DFT results

Compound & Symmetry & System & Theory & Result & lab value \\
\hline
Cd$_3$Sn$_3$STe$_5$ & Cm & - & WC & heat of formation -0.32 eV atom⁻¹ & - \\
Sr8RuPtO12 & R-3 & - & HSE06 & magnetic moment per atom 0.09 μB/atom & - \\
GeSnC & F222 & - & PET-OMat-S (machine-learned potential) & energy relative to the I41md ordering 1.893 meV per atom & - \\
LaNi intermetallic & Cmcm & - & HSE06 & computed energy gap 0.00 eV & band gap = 0 eV (a metal, no gap) \\
PtN$_2$O$_2$ & R$\bar{3}$m & - & rev-vdW-DF2 & bulk modulus K 42 GPa & - \\
CsAs$_4$N$_3$O$_6$ & P6/mmm & - & mBJ & average electron effective mass 0.50 m_0 & - \\
UBi$_2$O$_6$ (uranium bismuth oxide) & P$\bar{3}$m1 & (0001) in-plane biaxial strain of +3% & PBEsol & hole effective mass m$_h$* harmonically averaged over directions 1.697 m_0; E(ε) − E(0) 17.78 meV per atom; half-trace of the in-plane stress tensor (compression negative) 6.695 GPa & - \\
FeCo$_{10}$Ni intermetallic & Pmm2 & - & PBEsol+DMFT & highest long-lived on-site d-electron moment in the paramagnetic (PM) phase 1.467 Bohr magnetons; largest instantaneous d-shell magnetic moment 2.248 Bohr magnetons; m*/m$_{band}$ 2.097 & - \\
B$_4$PNSb$_2$ & Pmm2 & - & PET-MAD-S 1.6 (machine-learned potential) & lowest ω$_{opt}$(Γ) (< 0 if imaginary) -381.0 1/cm & - \\
Hf4Pt4AlInSb2 & I-4 & - & r²SCAN & lowest photon energy hν with α ≥ 10 μm⁻¹ 1.958 eV; reflectance R at λ = 589 nm 46.55 %; RI at 589 nm 5.177; k (589 nm) 0.766; RI at 193 nm 2.257; k (193 nm) 2.432 & - \\
FeCo$_3$ intermetallic & Pmmn & - & PBEsol & density of electronic states g(E) within roughly 0.4 eV on either side of the Fermi level 1.569 states/eV per atom; spin polarisation of the electronic states near the Fermi level -0.44 %; largest atomic spin magnetic moment 2.331 Bohr magnetons & - \\
MgPbSn$_2$Se$_4$ (magnesium lead tin selenide) & P2/m & - & LDA & mean atomic volume 25.5 Å3/atom & - \\